First-principles data

Ga1 Nb1 O4(001) surface (P2/c), slab thickness = 12.4 Å by r2SCAN+D3(BJ)-ATM → ionization potential 7.15 eV
Cs1 Mg1 Na1 O2(001) surface (C2/c), slab thickness = 9.7 Å by r2SCAN+rVV10 → ionization potential 3.28 eV
Ga1 In1 Te3(010) surface (Cc), slab thickness = 19.2 Å by HSE06 hybrid DFT → ionization potential 5.75 eV
Cl3 Cs1 Pd1(110) surface (Ibam), slab thickness = 8.3 Å by DFT-LDA → ionization potential 5.64 eV
Ge1 O2(001) surface (Pnma), slab thickness = 12.2 Å by r2SCAN meta-GGA → ionization potential 7.48 eV
Cu1 Lu1 O3(100) surface (Pnma), slab thickness = 9.1 Å by HSE12s+SOC → ionization potential 7.20 eV
Ba3 Lu2 O6(101) surface (I4/mmm), slab thickness = 8.4 Å by HSE06 hybrid DFT → ionization potential 4.97 eV
F1 H2 K2 Rb1(110) surface (I4/mmm), slab thickness = 11.2 Å by MS0 → ionization potential 3.95 eV
Ba1 O8 Ti1 V2(10-10) surface (P-3m1), slab thickness = 14.3 Å by HSE06 hybrid DFT → ionization potential 8.72 eV
Pb1 S2(100) surface (Pnnm), slab thickness = 10.8 Å by WC → ionization potential 4.47 eV
Ge1 Mg2 O4(001) surface (Fddd), slab thickness = 13.5 Å by HSE06 hybrid DFT → ionization potential 7.81 eV
LiAg3Cl4 (I-42m), (100) surface, 5.8 Å film by HISS+SOC → ionization potential 8.49 eV
Bi1 Nb1 O4(110) surface (Cmc2_1), slab thickness = 11.3 Å by DFT-LDA → ionization potential 6.75 eV
ordered Sn0.5Ge0.5Sb2Te4 (C2/m), free-standing 2D crystal, 1-layer-thick film by r2SCAN+rVV10 → ionization potential 4.80 eV
ordered SnS1.5Te0.5, free-standing 2D crystal by r2SCAN+SOC (remark: doubtful) → ionization potential 5.86 eV
Bi1 Br1 Se1, neutral V_{Se} center in a sheet, supercell of 36 atoms by DFT (PBEsol) (remark: doubtful) → ionization potential 5.50 eV